Ir2InAl in P4/mmm by r²SCAN → formation energy -0.6 eV atom⁻¹
Cd2SbAt in I-42d by r²SCAN+rVV10 → formation energy -0.2 eV atom⁻¹
C3H5N13O2 in C2/c by r²SCAN+rVV10 → formation energy 0.1 eV atom⁻¹
K2Sm2NpSe6 in C2/m by r²SCAN+rVV10 → formation energy -1.9 eV atom⁻¹
Sr2CaPt2 in P4/mbm by r²SCAN → formation energy -0.8 eV atom⁻¹
Sr6SbP2I3 in C2/m by r²SCAN+rVV10 → formation energy -1.6 eV atom⁻¹
C24H10N2Na2O18Zn4 in C2/m by r²SCAN+rVV10 → formation energy -0.8 eV atom⁻¹
elpasolite-type K2LiFeF6 by r²SCAN+U → formation energy -3.0 eV atom⁻¹
LiAcPd2Ge in I-4m2 by r²SCAN → formation energy -0.7 eV atom⁻¹
Ca3Sc2ZrAs6 in C2/m by r²SCAN → formation energy -1.4 eV atom⁻¹
K2SrNpF8 in Pmmm by r²SCAN+U → formation energy -3.8 eV atom⁻¹
Pt2Bi3 in R-3c by r²SCAN+rVV10 → formation energy -0.2 eV atom⁻¹